Simulation summary

## claudetite (As2O3)
r²SCAN+rVV10 results
shear modulus: 16 GPa
Young's modulus E: 38 GPa
experimental value: As2O3 (amorphous): shear modulus 4.5 GPa, Young's modulus 11.9 GPa

## monoclinic BaSc(BO3)(CO3) in P21/m, #11
DFT (r2SCAN) results
shear modulus: 42 GPa
Young's modulus E: 109 GPa

## Na4Ti3O6 in R-3m, double counting: fixed, kelvin: 600
PBEsol+DMFT at 600 K with a fixed double counting, paramagnetic results
PM-state E_gap (DMFT): 0.0 eV
mass enhancement m*/m from DFT+DMFT: 1.7
DMFT Sommerfeld coefficient Cel/T per formula unit: 31.0 mJ/(mol K²)
largest long-time local moment (z component, paramagnetic DMFT): 0.4 Bohr magnetons
largest single-axis instantaneous local moment from dynamical mean-field theory: 1.40 Bohr magnetons

## tetragonal AgUF6 in P42/m, #84
r²SCAN+U results
calculated density: 6.55 g/cm^3
energy above the lowest-energy combination of other phases: -56 meV atom⁻¹

## orthorhombic Ca2MnP2 in Ibam, #72
DFT-PBE results
maximum local magnetic moment: 3.13 Bohr magnetons
magnetic polarization J: 0.00 T
energy of the lowest non-ferromagnetic order relative to the ferromagnetic state: -435 meV per magnetic atom

## triclinic CsCdI3 in P-1, #2
hybrid DFT (HSE06) results
V/N: 57.8 Å³/atom

## tetragonal VO(PO4) in P4/n, #85
r²SCAN+rVV10 results
enthalpy of formation: -2.48 eV per atom
experimental value: VO(PO4) (phase not stated): formation enthalpy -1658.5 kJ/mol (298 K)

## tetragonal CaBeS2 in I-42d, #122
r²SCANh results
magnetic moment: 0.00 μB/atom

## beta-PrZnPO
DFT-PBE results
remark: 4f moments left out
magnetic moment: 0.00 μB/atom

## ThCuAl in P63mc
DFT (r2SCAN) results
shear modulus: 47 GPa
Young's modulus E: 119 GPa

## monoclinic La2MnVO6 in P21/c, #14
r²SCAN+U results
calculated density: 6.36 g/cm^3
energy above the lowest-energy combination of other phases: -2 meV atom⁻¹

## Ni6SiO8 in Fm-3m
r²SCAN+U results
energy above the lowest-energy combination of other phases: 16 meV atom⁻¹

## rhombohedral ScZrN2 in R-3m, #166
DFT (r2SCAN) results
shear modulus: 174 GPa
Young's modulus E: 419 GPa

## hexagonal Zr2Ta2WC5 in P63/mmc, #194
DFT (r2SCAN) results
magnetic moment: 0.00 μB/atom

## cubic AgCr2Te4 in Fd-3m, #227
DFT-PBE results
maximum local magnetic moment: 2.93 Bohr magnetons
magnetic polarization J: 0.34 T
absolute value of the spin polarization at EF: 37 %
energy of the lowest non-ferromagnetic order relative to the ferromagnetic state: 39 meV per magnetic atom

## trigonal HgB2O3F in P-3, #147
r²SCAN+rVV10 results
shear modulus: 35 GPa
Young's modulus E: 90 GPa

## orthorhombic CsNaTiS3 in Cmcm, #63
hybrid DFT (HSE06) results
theoretical lowest direct bandgap: 2.35 eV

## orthorhombic CrS in Pbcm, #57
DFT-PBE results
calculated density: 4.59 g/cm^3
energy above the lowest-energy combination of other phases: 103 meV atom⁻¹
atomization energy per atom: 4.11 eV per atom
density of states at the Fermi level: 0.63 per eV per atom
experimental value: CrS (monoclinic, C2/c): density 4.14 g/cm³; CrS (phase not stated): cohesive energy 824 kJ/mol (heats of formation)

## Dion–Jacobson CsLaTa2O7
DFT (r2SCAN) results
enthalpy of formation: -3.22 eV per atom

## tetragonal LaAlN2 in P4/nmm, #129
r²SCAN+rVV10 results
calculated density: 6.14 g/cm^3
atomization energy per atom: 5.95 eV per atom

## rhombohedral LiYTi2O6 in R3, #146
DFT (r2SCAN) results
V/N: 11.7 Å³/atom

## tetragonal NaPt3Cd4 in P4/mmm, #123
DFT (r2SCAN) results
bulk modulus K: 108 GPa

## cubic CuAgZn2 in Fm-3m, #225
DFT (r2SCAN) results
enthalpy of formation: -0.03 eV per atom

## trigonal LiHF2 in P3221, #154
hybrid DFT (HSE06) results
theoretical bandgap: 9.73 eV